Calculated properties

| crystal | symmetry | theory | remark | heat of formation [eV/atom] | observed |
|---|---|---|---|---|---|
| SmNi4As12 | Im-3 | DFT-PBE | - | -0.28 | - |
| In3B5Sb8 | P3m1 | PET-OMAD-S (machine-learned potential) | doubtful: it includes the strain energy of another functional's geometry | 0.43 | - |
| Zr3Sn3N8 | R3 | PET-OMat-S (machine-learned potential) | - | -0.57 | - |
| B2NSb | Cmm2 | r2SCAN+D3(BJ) | - | 0.61 | - |
| La4Ga2N5 | C2/m | DFT-PBEsol | - | -1.04 | - |
| LuAl2GaO6 | R3 | MACE-MPA-0 (machine-learned potential) | - | -2.97 | - |
| ZrPd4Te5Se5 | P3m1 | vdW-DF-cx | - | -0.39 | - |
| Zn2AsBr | R3m | PBE+D3(BJ) | - | -0.35 | - |
| SnHfSi2O8 | Pmmm | RPBE | - | -2.05 | - |
| LaPdSn | P-62m | PET-OMat-S (machine-learned potential) | - | -0.94 | - |
| PdAu5Sn2 | Pmm2 | DFT-PBE | - | -0.14 | - |
| Ti2TaCo3Ge3 | Amm2 | DFT-PBE | - | -0.50 | - |
| TaSiC2 | P6_3mc | DFT (r2SCAN) | doubtful: it includes the strain energy of another functional's geometry | 0.00 | - |
| Au2GeS3 | Cc | DFT (LDA) | - | -0.13 | - |
| Hf2ZrGeO8 | C2/m | DFT-PBEsol | - | -2.96 | - |
| CdGeCrO4 | Pnma | PBE+U | - | -1.88 | - |
| Zr2Pb4C3Ge3 | P3m1 | DFT-PBE | - | 0.57 | - |
| Fe2CoMn | P4/mmm | DFT-PBEsol | - | 0.06 | - |
| ordered Zr0.5Ti0.5NbSi2 | Pmm2 | PET-OMAD-S (machine-learned potential) | - | -0.52 | - |
| Ta2NbMoC4 | C2/m | revPBE | doubtful: it includes the strain energy of another functional's geometry | -0.48 | - |
| WC | P63mc | RPBE | doubtful: it includes the strain energy of another functional's geometry | 0.43 | WC (P-6m2): formation enthalpy = -38.09 kJ/mol (298 K) |
| HfZr3O8 | Amm2 | MACE-MPA-0 (machine-learned potential) | - | -3.54 | - |
| ScGe2GaTe5 | P3m1 | DFT-PBEsol | doubtful: it includes the strain energy of another functional's geometry | -0.40 | - |
| CuSe | P4/nmm | PET-MAD-S 1.6 (machine-learned potential) | doubtful: it includes the strain energy of another functional's geometry | -0.12 | CuSe (hexagonal, P63/mmc): formation enthalpy = -40 kJ/mol |